Compound, Symmetry, Case, Functional, Result
orthorhombic Ni6CuNb, Cmmm, -3% biaxial strain in the (001) plane, DFT (r2SCAN), electronic DOS in a window of about ±0.2 eV centered on the Fermi energy 0.935 states/eV per atom; strain-induced change in total energy 22.98 meV atom⁻¹; avg. in-plane stress (+ = tension) -10.92 GPa
Zr4CN3, R-3m, +4.5% shear strain between [0001] and [1-100], DFT (r2SCAN), electronic DOS in a window of about ±0.2 eV centered on the Fermi energy 0.289 states/eV per atom; strain-induced change in total energy 13.97 meV atom⁻¹; τ_shear 8.053 GPa
hexagonal SnAuBa, P-6m2, -, WC, electronic DOS in a window of about ±0.2 eV centered on the Fermi energy 0.426 states/eV per atom; mean Fermi speed 5.213 10⁵ m/s
monoclinic Sn2PbBeTe4, P2/m, -, DFT (r2SCAN), electronic DOS in a window of about ±0.2 eV centered on the Fermi energy 0.085 states/eV per atom
Ni3SnN, Pm-3m, -1.5% biaxial strain in the (111) plane, BLYP, electronic DOS in a window of about ±0.2 eV centered on the Fermi energy 0.853 states/eV per atom; strain-induced change in total energy 1.842 meV atom⁻¹; avg. in-plane stress (+ = tension) -1.596 GPa
Ag2Cu, P4/nmm, -, DFT (r2SCAN), electronic DOS in a window of about ±0.2 eV centered on the Fermi energy 0.268 states/eV per atom
monoclinic MoW4Nb, C2/m, +1.5% uniaxial strain along [010], TPSS, electronic DOS in a window of about ±0.2 eV centered on the Fermi energy 0.400 states/eV per atom
2H-TaSe2, -, "+1.6% uniaxial strain along [1-100], other dimensions held", rev-vdW-DF2, electronic DOS in a window of about ±0.2 eV centered on the Fermi energy 0.842 states/eV per atom; strain-induced change in total energy 2.720 meV atom⁻¹; uniaxial stress σ (positive in tension) 2.394 GPa